DFT-PBEsol run on wurtzite AlN containing 25 at.% scandium relative to total cations, (0001) growth plane, -3% biaxial strain, disorder represented by a single quasi-random Al36Sc12N48 supercell (remark: the same calculation in r2SCAN+rVV10 missed its lab check) finished: kt² = 6.3 %
DFT-PBEsol run on wurtzite GaN containing 25 at.% erbium relative to total cations, no applied stress, one SQS realization with cell contents Ga36Er12N48 (remark: not checked against measurements) finished: kt² = 7.8 %
DFT (LDA) run on Be and Sn co-doped wurtzite AlN (25% and 25% of cation sites, respectively), no applied stress, one SQS realization with cell contents Al24Be12Sn12N48 (remark: the same calculation in r2SCAN+rVV10 missed its lab check) finished: kt² = 7.7 %
hybrid DFT (HSE06) run on wurtzite Al0.83Sc0.17N with La on 4.17% of the cation sites, stress-free, one quasi-random Al38Sc8La2N48 cell (remark: the same calculation in r2SCAN+rVV10 missed its lab check) finished: kt² = 10.4 %
DFT (LDA) run on w-AlN with 12.5% of the cation sites occupied by Mg and 12.5% by Hf (dopants filling adjacent c-planes in sequence), no applied stress or strain, modeled with an Al36Mg6Hf6N48 cell (remark: the same calculation in r2SCAN+rVV10 missed its lab check) finished: kt² = 6.9 %
r²SCAN+rVV10 run on wurtzite AlN containing 16.7 at.% gadolinium relative to total cations, (0001) growth plane, +1% biaxial strain, disorder represented by a single quasi-random Al40Gd8N48 supercell (remark: this method missed its lab check) finished: kt² = 9.6 %
DFT-PBEsol run on wurtzite AlN containing 8.33 at.% boron relative to total cations, no applied stress, one SQS realization with cell contents Al44B4N48 (remark: the same calculation in r2SCAN+rVV10 missed its lab check) finished: kt² = 6.5 %
DFT-PBEsol run on wurtzite-structure BeO, no applied stress or strain (remark: not checked against measurements) finished: kt² = 0.4 %